| formula | space group | case | functional | remark | result |
|---|---|---|---|---|---|
| alpha-Ga<sub>2</sub>O<sub>3</sub> | - | mean over all directions | r2SCAN + Boltzmann transport (3- and 4-phonon scattering) | not checked against measurements | lattice thermal conductivity at 300 K without isotope scattering 16.5 W/m·K |
| diamond (C) | - | substitutional Cu atom (Cu<sub>C</sub>), charge state 0, 3 unpaired spins | PBEsol (partly with r2SCAN force constants) + T-matrix and Boltzmann transport | the same calculation in r2SCAN missed its lab check; leaves out scattering by the defect's spin or reorientation; rough, as it's largely extrapolated to long waves; from a small supercell, whose images affect the defect strongly | phonon heat conductivity for 1 × 10²¹ defects per cubic centimeter at 300 K 170 W/m·K |
| 4H-SiC | - | Te-for-C substitution (Te<sub>C</sub>), 4H structure, quasi-cubic C site, q = 0, isotropic average | PBEsol (partly with r2SCAN force constants) + T-matrix and Boltzmann transport | the same calculation in r2SCAN missed its lab check; rough, as it's largely extrapolated to long waves; from a small supercell, whose images affect the defect strongly | phonon heat conductivity for 1 × 10²¹ defects per cubic centimeter at 300 K 38.5 W/m·K |
| cubic BAs | F-43m | P on B's site, charge +2, no free-carrier scattering, 1e20 defects/cm³ | PBEsol (partly with r2SCAN force constants) + T-matrix and Boltzmann transport | the same calculation in r2SCAN missed its lab check on dopants that give free carriers; from a small supercell, whose images affect the defect strongly | lattice thermal conductivity κ<sub>L</sub> at 300 K in the mass-only approximation for defect scattering 696 W/m·K; κ<sub>L</sub> (300 K, defect IFC perturbation only) 297 W/m·K |
| corundum (Al<sub>2</sub>O<sub>3</sub>) | - | F-for-O substitution (F<sub>O</sub>), q = +1, without phonon-carrier scattering, orientational average | HSE06 (partly with r2SCAN force constants) + T-matrix and Boltzmann transport | the same calculation in r2SCAN missed its lab check on dopants that give free carriers; the defect's scattering is probably a little low | lattice contribution to the thermal conductivity at 300 K with 1 × 10¹⁷ defects per cm³ 37.3 W/m·K; k<sub>L</sub> (300 K, defect conc. 1e18 cm⁻³) 37.3 W/m·K; κ<sub>lat</sub>(300 K) at a defect concentration of 1×10¹⁹ cm⁻³ 37.1 W/m·K; lattice thermal conductivity (LTC) with 1 × 10^20 defects/cm^3 at T = 300 K 35.0 W/m·K; phonon heat conductivity for 1 × 10²¹ defects per cubic centimeter at 300 K 25.9 W/m·K |
| β-Si<sub>3</sub>N<sub>4</sub> | - | Ca-for-Si substitution (Ca<sub>Si</sub>), q = -2, defect density 1×10²⁰ cm⁻³, without phonon-carrier scattering, orientational average | PBEsol (partly with r2SCAN force constants) + T-matrix and Boltzmann transport | the same calculation in r2SCAN missed its lab check on dopants that give free carriers; this method makes the pure crystal's conductivity far too high | lattice thermal conductivity κ<sub>L</sub> at 300 K in the mass-only approximation for defect scattering 151 W/m·K |
| cubic AlP | - | W-for-Al substitution (W<sub>Al</sub>), defect density 1e20 cm-3, +1 charge state, 2 unpaired spins, electron-phonon scattering not included | HSE06 (partly with r2SCAN force constants) + T-matrix and Boltzmann transport | the same calculation in r2SCAN missed its lab check on dopants that give free carriers; the defect's scattering is probably a little low; leaves out scattering by the defect's spin or reorientation | κ<sub>L</sub> (300 K, boundary MFP 20 nm) 10.3 W/m·K; κ<sub>L</sub> (300 K, boundary MFP 100 nm) 18.9 W/m·K; κ<sub>L</sub> (300 K, boundary MFP 1000 nm) 26.8 W/m·K |
| zincblende InP | - | Mg-for-In substitution (Mg<sub>In</sub>), charge state -1, free-carrier scattering neglected, defect concentration 1 × 10²⁰ cm⁻³ | r2SCAN + T-matrix and Boltzmann transport | this method missed its lab check on dopants that give free carriers; the defect's scattering is probably a little low; the change in the bonds probably reaches beyond the atoms calculated | κ<sub>L</sub> (300 K, boundary MFP 20 nm) 3.95 W/m·K; κ<sub>L</sub> (300 K, boundary MFP 100 nm) 9.01 W/m·K; κ<sub>L</sub> (300 K, boundary MFP 1000 nm) 19.3 W/m·K |
| w-AlN | - | N vacancy, q = +3, without phonon-carrier scattering, orientational average | r2SCAN + T-matrix and Boltzmann transport | this method missed its lab check on dopants that give free carriers; the defect's scattering is probably a little low; a lower structure may have been missed; this charge state may not be the stable one | lattice contribution to the thermal conductivity at 300 K with 1 × 10¹⁷ defects per cm³ 344 W/m·K; k<sub>L</sub> (300 K, defect conc. 1e18 cm⁻³) 335 W/m·K; κ<sub>lat</sub>(300 K) at a defect concentration of 1×10¹⁹ cm⁻³ 278 W/m·K; lattice thermal conductivity (LTC) with 1 × 10^20 defects/cm^3 at T = 300 K 141 W/m·K; phonon heat conductivity for 1 × 10²¹ defects per cubic centimeter at 300 K 46.1 W/m·K |
| zincblende AlAs | F-43m | Sn-for-Al substitution (Sn<sub>Al</sub>), charge state +1, free-carrier scattering neglected, defect concentration 1 × 10²⁰ cm⁻³ | r2SCAN + T-matrix and Boltzmann transport | this method missed its lab check on dopants that give free carriers | lattice thermal conductivity κ<sub>L</sub> at 300 K in the mass-only approximation for defect scattering 41.7 W/m·K |
| BN | F-43m | P-for-N substitution (P<sub>N</sub>), charge state 0, 1×10²⁰ defects per cm³ | HSE06 (partly with r2SCAN force constants) + T-matrix and Boltzmann transport | the same calculation in r2SCAN missed its lab check | lattice thermal conductivity κ<sub>L</sub> at 300 K in the mass-only approximation for defect scattering 598 W/m·K; κ<sub>L</sub> (300 K, defect IFC perturbation only) 731 W/m·K |
| rocksalt MgO | - | interstitial Al atom (Al<sub>i</sub>), charge state +3, free-carrier scattering neglected, defect concentration 1 × 10²⁰ cm⁻³ | r2SCAN + T-matrix and Boltzmann transport | this method missed its lab check on dopants that give free carriers; the defect's scattering is probably a little low | lattice thermal conductivity at 300 K with defect scattering from force-constant changes only (defect mass neglected) 31.7 W/m·K |
| monoclinic HfO<sub>2</sub> | P2<sub>1</sub>/c | Sn-for-Hf substitution (Sn<sub>Hf</sub>), q = -2, defect density 1×10²⁰ cm⁻³, without phonon-carrier scattering, orientational average | PBEsol (partly with r2SCAN force constants) + T-matrix and Boltzmann transport | the same calculation in r2SCAN missed its lab check on dopants that give free carriers; the host's anharmonic force constants fit less well than usual | lattice thermal conductivity κ<sub>L</sub> at 300 K in the mass-only approximation for defect scattering 12.9 W/m·K |
| cubic AlSb | - | C-for-Al substitution (C<sub>Al</sub>), charge state +1, free-carrier scattering neglected, defect concentration 1 × 10²⁰ cm⁻³ | r2SCAN + T-matrix and Boltzmann transport | this method missed its lab check on dopants that give free carriers | lattice thermal conductivity κ<sub>L</sub> at 300 K in the mass-only approximation for defect scattering 59.6 W/m·K |
| zincblende GaAs | - | Cu-for-Ga substitution (Cu<sub>Ga</sub>), charge state -2, free-carrier scattering neglected, defect concentration 1 × 10²⁰ cm⁻³ | PBEsol (partly with r2SCAN force constants) + T-matrix and Boltzmann transport | the same calculation in r2SCAN missed its lab check on dopants that give free carriers; the change in the bonds probably reaches beyond the atoms calculated | lattice thermal conductivity κ<sub>L</sub> at 300 K in the mass-only approximation for defect scattering 35.8 W/m·K |
| diamond cubic Si | Fd-3m | Ag on Si's site, charge +1, no free-carrier scattering | r2SCAN + T-matrix and Boltzmann transport | this method missed its lab check on dopants that give free carriers; may not be converged in the phonon mesh; rough, as it's largely extrapolated to long waves; rough, as its electronic state depends on the k-points; sensitive to a small gap between the defect's levels | phonon heat conductivity for 1 × 10²¹ defects per cubic centimeter at 300 K 11.0 W/m·K |
| alpha-GaN | - | Nb-for-Ga substitution (Nb<sub>Ga</sub>), q = +2, defect density 1×10²⁰ cm⁻³, without phonon-carrier scattering, orientational average | PBEsol (partly with r2SCAN force constants) + T-matrix and Boltzmann transport | the same calculation in r2SCAN missed its lab check on dopants that give free carriers; from a small supercell, whose images affect the defect strongly | lattice thermal conductivity κ<sub>L</sub> at 300 K in the mass-only approximation for defect scattering 195 W/m·K |